First-principles data

According to r²SCAN shifted to the HSE06 gap, InBaCsF6 (Imma, no. 74) has a n_a(589 nm) of 1.46, a b-axis refractive index at 589 nm of 1.48 and a refractive index along the c axis at 589 nm of 1.47.
At the r²SCAN shifted to the HSE06 gap level, CsH2AsO3S (Cm, no. 8) shows a refractive index n at 32° from [100] (λ = 589 nm) of 1.68, a b-axis refractive index at 589 nm of 1.68 and a RI at 589 nm (17° from the c axis) of 1.84.
At the r²SCAN shifted to the HSE06 gap level, Ba3CaTi2O8 (P-3m1) shows an ordinary-ray index of refraction at a wavelength of 589 nm of 1.91 and a refractive index along the c axis at 589 nm of 2.01.
At the r²SCAN shifted to the HSE06 gap with spin–orbit coupling level, PbZnKRb (Amm2, no. 38) shows a n_a(589 nm) of 3.79, a b-axis refractive index at 589 nm of 2.54 and a refractive index along the c axis at 589 nm of 4.46.
According to r²SCAN+rVV10 shifted to the HSE06 gap, TlRb3Te2 (Ibam, no. 72) has a n_a(589 nm) of 2.60, a b-axis refractive index at 589 nm of 2.80 and a refractive index along the c axis at 589 nm of 2.77.
According to r²SCAN+rVV10 shifted to the HSE06 gap, C24H8O6 (P21/c) has a b-axis refractive index at 589 nm of 2.26, a RI at 589 nm (28° from the c axis) of 2.25 and a refractive index n at 23° from [100] (λ = 589 nm) of 1.53.
At the r²SCAN shifted to the HSE06 gap level, PdAs2O6 (Pmna) shows a n_a(589 nm) of 1.92, a b-axis refractive index at 589 nm of 1.89 and a refractive index along the c axis at 589 nm of 1.80.
At the r²SCAN+rVV10 shifted to the HSE06 gap level, K3Sm2ErS6 (C2/m) shows an index of refraction at 589 nm for light polarized perpendicular to the ab-plane of 2.17, a b-axis refractive index at 589 nm of 2.31 and a n_a(589 nm) of 2.31.
According to r²SCAN shifted to the HSE06 gap, AlInAg2O4 (P-3m1, no. 164) has an ordinary-ray index of refraction at a wavelength of 589 nm of 2.29 and a refractive index along the c axis at 589 nm of 2.20.
According to r²SCAN+U shifted to the HSE06 gap, Ca2MnO4 (Cmce) has a n_a(589 nm) of 2.31, a b-axis refractive index at 589 nm of 2.34 and a refractive index along the c axis at 589 nm of 2.34.
At the r²SCAN+rVV10 shifted to the HSE06 gap level, Rb3CuCl5 (Ibam) shows a n_a(589 nm) of 1.72, a b-axis refractive index at 589 nm of 1.72 and a refractive index along the c axis at 589 nm of 1.78.
At the r²SCAN shifted to the HSE06 gap level, OsLaSr2O6 (P21/c, no. 14) shows a refractive index n at 14° from [100] (λ = 589 nm) of 2.20, a b-axis refractive index at 589 nm of 2.22 and a RI at 589 nm (20° from the c axis) of 2.26.
At the r²SCAN+rVV10 shifted to the HSE06 gap level, MgSr2AsP (Cmc21, no. 36) shows a n_a(589 nm) of 3.10, a b-axis refractive index at 589 nm of 3.13 and a refractive index along the c axis at 589 nm of 3.26.
At the r²SCAN+rVV10 shifted to the HSE06 gap level, Sn3Bi2Se6 (R-3m, no. 166) shows an ordinary-ray index of refraction at a wavelength of 589 nm of 5.29 and a refractive index along the c axis at 589 nm of 6.09.
At the r²SCAN+rVV10 shifted to the HSE06 gap level, KCuPu2Cl8 (P-1) shows a refractive index n at 42° from [100] (λ = 589 nm) of 1.81, a refractive index n at 52° from [100] (λ = 589 nm) of 1.86 and a RI at 589 nm (36° from the c axis) of 1.88.
According to r²SCAN shifted to the HSE06 gap, HgNa2O2 (I4/mmm, no. 139) has an ordinary-ray index of refraction at a wavelength of 589 nm of 1.85 and a refractive index along the c axis at 589 nm of 2.31.
At the r²SCAN shifted to the HSE06 gap level, Tl2NaKO2 (Cm, no. 8) shows a RI at 589 nm (7° from the c axis) of 2.44, a b-axis refractive index at 589 nm of 2.50 and a principal refractive index at 589 nm (axis close to the bc-plane normal) of 2.53.
According to r²SCAN+rVV10 shifted to the HSE06 gap, AgTbBaS3 (C2/m, no. 12) has a principal refractive index at 589 nm (axis close to the bc-plane normal) of 2.56, a RI at 589 nm (6° from the c axis) of 2.61 and a b-axis refractive index at 589 nm of 2.65.
According to r²SCAN+rVV10 shifted to the HSE06 gap, C14H6S4 (C2/c, no. 15) has a b-axis refractive index at 589 nm of 2.16, a RI at 589 nm (11° from the c axis) of 2.30 and a refractive index n at 17° from [100] (λ = 589 nm) of 2.46.
According to r²SCAN shifted to the HSE06 gap, RhK3O3 (P-1, no. 2) has a RI at 589 nm (39° from the c axis) of 1.78, a refractive index n at 44° from [100] (λ = 589 nm) of 1.94 and an index of refraction at 36° to the b-axis for a wavelength of 589 nm of 2.00.
At the r²SCAN+rVV10 shifted to the HSE06 gap level, FrBrCl3 (P1, no. 1) shows a RI at 589 nm (39° from the c axis) of 1.61, a refractive index n at 52° from [100] (λ = 589 nm) of 2.00 and an index of refraction at 48° to the b-axis for a wavelength of 589 nm of 2.42.
According to r²SCAN shifted to the HSE06 gap, copper chromium disulfide (P3m1, no. 156) has an ordinary-ray index of refraction at a wavelength of 589 nm of 4.97 and a refractive index along the c axis at 589 nm of 4.47.
According to r²SCAN+rVV10 shifted to the HSE06 gap, C16H13Cl (P-1, no. 2) has a refractive index n at 35° from [100] (λ = 589 nm) of 1.70, a RI at 589 nm (19° from the c axis) of 1.97 and an index of refraction at 45° to the b-axis for a wavelength of 589 nm of 2.00.
At the r²SCAN+rVV10 shifted to the HSE06 gap level, FrAuO2 (Cmcm) shows a n_a(589 nm) of 1.71, a b-axis refractive index at 589 nm of 2.00 and a refractive index along the c axis at 589 nm of 2.14.